Simulation summary

| Crystal | System | Theory | Remark | Result |
|---|---|---|---|---|
| α-cristobalite SiO2(101) with 4.9 NH2 per nm² | etch step (*O)2SiF2 + HF(g) + HF(g) → (*O)SiF3 + *OH + HF(g) (HF breaking the Si-O back bond, with a second HF as the proton's relay; once the site has reacted with 1 HF), simulation box with 1.63 nm² in-plane area | HSE06-D3(BJ)//r2SCAN+rVV10 with a CCSD(T) cluster correction | not checked against measurements; the surface is metastable, as it has a lower form | energy of co-adsorption of both molecules prior to reaction (exothermic negative) -1.23 eV; ΔE (separated reactants → separated products) -0.16 eV; energy of the adsorbed products relative to the separated reactants -0.56 eV |
| dimerized Ge(100)-(2×1) with one terminal Ge-H bond per dimer atom | etch step (*Ge)2(*GeH)GeH + HF(g) + H2O(g) → (*Ge)2GeHF + *GeH2 + H2O(g) (HF breaking the Ge-Ge dimer bond, with H2O as the proton's relay), simulation box with 1.28 nm² in-plane area | rev-vdW-DF2//r2SCAN+rVV10 | not checked against measurements | energy of co-adsorption of both molecules prior to reaction (exothermic negative) -0.74 eV |